W3S5Te (space group Cm) was studied in PBE+D3(BJ), where its mean interlayer spacing ⟨d⟩ equals 6.322 Å. ordered W0.75Mo0.25S1.75Te0.25 (space group Cm) was studied in r2SCAN+D3(BJ), where its mean interlayer spacing ⟨d⟩ equals 6.405 Å. Within rev-vdW-DF2, HPbOCl (space group C2/m) is found to have a mean interlayer spacing ⟨d⟩ of 6.450 Å. Within PBE+D3(BJ), Sn2VS2Se4 (space group C2/m) is found to have a mean interlayer spacing ⟨d⟩ of 5.694 Å. Within PBE+D3(BJ), VZrHfTe6 (space group Cm) is found to have a mean interlayer spacing ⟨d⟩ of 6.530 Å. Within r2SCAN+D3(BJ), HfTiS4 (space group P2/m) is found to have a mean interlayer spacing ⟨d⟩ of 5.767 Å. ordered Hf0.5Zr0.5Se2 (space group C2/m) was studied in PBE+D3(BJ), where its mean interlayer spacing ⟨d⟩ equals 6.051 Å. SnPtS2SeTe (space group Pm) was studied in PBE+D3(BJ), where its mean interlayer spacing ⟨d⟩ equals 5.379 Å.